First-principles data

Q: What does rev-vdW-DF2 give for ZnI2 adsorbed on Mo(110) (remark: a bond is so stretched that an adsorbate may be little more than its pieces; some starts fell apart, so it may be short-lived)?
A: The minimum bond length from adsorbed-species zinc to surface molybdenum is 2.56 Å and the minimum bond length from adsorbed-species iodine to surface molybdenum is 2.77 Å.